First-principles data

DFT-HSE06 run on bixbyite indium sesquioxide (space group Ia-3), O_i-Si_In complex, charge +2, spin 1/2, on the In site with 6 O at a mean 2.19 Å, about C1 symmetry, nucleus: In with 6 O at 2.10 to 2.31 Å, 3.22 Å from the atom with the most spin finished: e²Qq/h of ¹¹⁵In = 203 MHz, asymmetry parameter of the electric-field-gradient (EFG) tensor = 0.29, spin density integrated over the atom's Voronoi cell = 0.001 electrons, local s-channel spin population (PAW-sphere projection) = -0.001 electrons, atomic d spin population ρd (PAW sphere) = 0.002 electrons
r2SCAN on HSE06 geometries run on indium gallium zinc oxide (space group P2/m), point defect Zn_In, Ga and Zn ordered in rows, charge 0, spin 1/2, on the In site with 6 O at a mean 2.19 Å, about C2h symmetry, nucleus: In with 6 O at 2.16 to 2.23 Å, 2.18 Å from the atom with the most spin, mean of 4 alike finished: e²Qq/h of ¹¹⁵In = 132 MHz, spin density integrated over the atom's Voronoi cell = -0.001 electrons